Calculated properties

According to r2SCAN+rVV10, a pseudomorphic Os film on Zr(0001) (2 monolayers) (remark: the slab's magnetism may be an artefact) has an electron work function of 4.74 eV, a nearest-neighbor distance from the first layer to substrate Zr of 2.81 Å, an absolute Hirshfeld spin moment per atom of the top layer of 1.76 μ_B and a d-band center (εd) of the topmost layer relative to EF of -1.59 eV.
According to r2SCAN+rVV10, initially bare Cu(111), after adsorbing 18.2 S per nm² (0.66 nm² cell) (remark: a rebuilt layer, which a real surface needn't reach; this method missed its lab check on level shifts) has an electron work function of 5.69 eV and a ΔΦ relative to the unmodified surface of 0.74 eV.
At the r2SCAN+rVV10 level, one Co adatom on free-standing graphene with a ring vacancy, i.e. six atoms of one hexagon missing (landing site, 66 atoms in the sheet supercell) shows a work function on the adatom side of the sheet of 4.77 eV.
According to rev-vdW-DF2, an adlayer of TaCp on Al-terminated Al3Ta(110) (A = 1.86 nm²) (remark: lies above a mixture of thinner and denser layers in rev-vdW-DF2) has a surface work function at 1.6 adsorbates/nm² of 3.66 eV, a layer-averaged Bader charge of the adsorbates at a surface density of 1.6 nm⁻² of -0.14 e, a surface work function at 2.2 adsorbates/nm² of 3.69 eV and a layer-averaged Bader charge of the adsorbates at a surface density of 2.2 nm⁻² of -0.26 e.
At the rev-vdW-DF2 level, an adlayer of atomic F on Si-terminated TiSi(210) (axes b < c < a) (0.97 nm² cell) (remark: the surface itself rearranges; at best metastable in rev-vdW-DF2; may be far too high, as forms that rebuild the surface were set aside) shows a surface work function at 18.5 adsorbates/nm² of 5.77 eV and a layer-averaged Bader charge of the adsorbates at a surface density of 18.5 nm⁻² of -0.80 e.
According to r2SCAN+rVV10, isolated Ga atom on suspended pristine graphene (landing site, 72 atoms in the sheet supercell) has a work function on the adatom side of the sheet of 3.25 eV.
At the rev-vdW-DF2 level, an adlayer of atomic Si on Si-terminated MnP-type RhSi(011) (axes b < a < c) (A = 1.58 nm²) (remark: lies above a mixture of thinner and denser layers in rev-vdW-DF2) shows a surface work function at 5.1 adsorbates/nm² of 4.71 eV and a layer-averaged Bader charge of the adsorbates at a surface density of 5.1 nm⁻² of 0.27 e.
At the rev-vdW-DF2 level, an adlayer of MoCp on Si-terminated hexagonal MoSi2(10-11) (A = 1.78 nm²) (remark: at best metastable in rev-vdW-DF2; lies above a mixture of thinner and denser layers in rev-vdW-DF2) shows a surface work function at 2.2 adsorbates/nm² of 3.98 eV and a layer-averaged Bader charge of the adsorbates at a surface density of 2.2 nm⁻² of 0.22 e.
According to rev-vdW-DF2, atomic Cl adsorbed on Si-terminated IrSi(011) (axes b < a < c) (A = 1.57 nm²) has a surface work function at 0.6 adsorbates/nm² of 5.17 eV, a layer-averaged Bader charge of the adsorbates at a surface density of 0.6 nm⁻² of -0.73 e, a surface work function at 2.5 adsorbates/nm² of 5.69 eV, a layer-averaged Bader charge of the adsorbates at a surface density of 2.5 nm⁻² of -0.72 e, a surface work function at 5.1 adsorbates/nm² of 6.01 eV and a layer-averaged Bader charge of the adsorbates at a surface density of 5.1 nm⁻² of -0.70 e.
According to rev-vdW-DF2, Zn-covered Co(0001) surface (atomic Zn adlayer) (A = 0.85 nm²) has a surface work function at 1.2 adsorbates/nm² of 4.71 eV, a layer-averaged Bader charge of the adsorbates at a surface density of 1.2 nm⁻² of 0.17 e, a surface work function at 11.8 adsorbates/nm² of 4.66 eV, a layer-averaged Bader charge of the adsorbates at a surface density of 11.8 nm⁻² of 0.06 e, a surface work function at 14.1 adsorbates/nm² of 4.74 eV and a layer-averaged Bader charge of the adsorbates at a surface density of 14.1 nm⁻² of 0.05 e.
According to r2SCAN+rVV10, a pseudomorphic Mg film on Hf(0001) (1 ML thick) (remark: the slab's magnetism may be an artefact) has an electron work function of 4.33 eV, a nearest-neighbor distance from the first layer to substrate Hf of 3.23 Å and an absolute Hirshfeld spin moment per atom of the top layer of 0.00 μ_B.
According to rev-vdW-DF2, one Li atom on free-standing pristine monolayer 1H-TaS2 (where it lands, in a periodic sheet of 48 atoms) has a work function on the adatom side of the sheet of 5.40 eV.
At the r2SCAN+rVV10 level, a pseudomorphic Mg film on Ta(100) (1 ML thick) shows an electron work function of 3.37 eV, a nearest-neighbor distance from the first layer to substrate Ta of 3.00 Å, a Bader charge per atom in the first layer of 1.20 e and an absolute Hirshfeld spin moment per atom of the top layer of 0.00 μ_B.
At the r2SCAN+rVV10 level, a pseudomorphic W film on Mo(100) (3 monolayers) (remark: the slab's magnetism may be an artefact) shows an electron work function of 4.21 eV, a nearest-neighbor distance from the first layer to substrate Mo of 2.71 Å, a Bader charge per atom in the first layer of 0.00 e, an absolute Hirshfeld spin moment per atom of the top layer of 0.02 μ_B and a d-band center (εd) of the topmost layer relative to EF of 0.21 eV.
At the r2SCAN+rVV10 level, single Na atom on unsupported graphene with a six-carbon pore, one hexagon in size, whose 6 pore-edge atoms are substituted by N (landing site, 66 atoms in the sheet supercell) shows a work function on the adatom side of the sheet of 3.91 eV.
According to RPBE on rescaled r2SCAN geometries, a free-standing 1.9 nm thick (110) film of RuAl (Pm-3m) (9 atomic layers, with 7.9 F atoms/nm² adsorbed in an ordered layer on the top face) (remark: this method missed its lab check on elements' work functions) has a WF (avg. of top and bottom faces) of 4.77 eV.